Simulation summary

Task: estimate the HSE06 (partly with r2SCAN force constants) + T-matrix result for a vacant Zn lattice site in cubic ZnTe (net charge -2 e) (remark: not checked against measurements; the defect's scattering is probably a little low; a charged defect's resonance can depend on the cell's size; a lower structure may have been missed; this charge state may not be the stable one).
Answer: lowest phonon scattering resonance frequency (sharp or broad) from phase-shift analysis 2.4 THz

Task: estimate the HSE06 (partly with r2SCAN force constants) + T-matrix result for an yttrium substitutional on gallium in cubic GaAs (charge-neutral) (remark: not checked against measurements; from a small supercell, whose images affect the defect strongly).
Answer: lowest phonon scattering resonance frequency (sharp or broad) from phase-shift analysis 1.5 THz

Q: What does r2SCAN + T-matrix give for a boron substitutional on aluminum in cubic AlP (charge-neutral) (remark: not checked against measurements)?
A: The lowest phonon scattering resonance frequency (sharp or broad) from phase-shift analysis is 6.6 THz.

Q: What does PBEsol (partly with r2SCAN force constants) + T-matrix give for an iron substitutional on gallium in monoclinic Ga$_{2}$O$_{3}$ (Ga octahedral site, q=+2, 3 unpaired spins) (remark: not checked against measurements; the defect's scattering is probably a little low; a charged defect's resonance can depend on the cell's size; leaves out scattering by the defect's spin or reorientation; the change in the bonds probably reaches beyond the atoms calculated; sensitive to a small gap between the defect's levels)?
A: The lowest phonon scattering resonance frequency (sharp or broad) from phase-shift analysis is 5.5 THz.

Task: estimate the PBEsol (partly with r2SCAN force constants) + T-matrix result for an antimony substitutional on aluminum in wurtzite AlN (net charge -2 e) (remark: not checked against measurements; the defect's scattering is probably a little low; a charged defect's resonance can depend on the cell's size; from a small supercell, whose images affect the defect strongly).
Answer: lowest phonon scattering resonance frequency (sharp or broad) from phase-shift analysis 2.2 THz

Task: estimate the HSE06 (partly with r2SCAN force constants) + T-matrix result for a molybdenum substitutional on zinc in wurtzite ZnO (net charge +4 e) (remark: not checked against measurements; the defect's scattering is probably a little low; a charged defect's resonance can depend on the cell's size; the change in the bonds probably reaches beyond the atoms calculated; rough, as an atom is too loosely held to be harmonic).
Answer: lowest phonon scattering resonance frequency (sharp or broad) from phase-shift analysis 1.4 THz

Q: What does r2SCAN + T-matrix give for a silicon substitutional on indium in wurtzite InN (P6$_{3}$mc, hexagonal) (net charge +1 e) (remark: not checked against measurements; the defect's scattering is probably a little low; a charged defect's resonance can depend on the cell's size)?
A: The lowest phonon scattering resonance frequency (sharp or broad) from phase-shift analysis is 4.7 THz.

Task: estimate the r2SCAN + T-matrix result for a platinum substitutional on silicon in 3C-SiC (net charge +2 e) (remark: not checked against measurements; the defect's scattering is probably a little low; a charged defect's resonance can depend on the cell's size).
Answer: lowest phonon scattering resonance frequency (sharp or broad) from phase-shift analysis 3.4 THz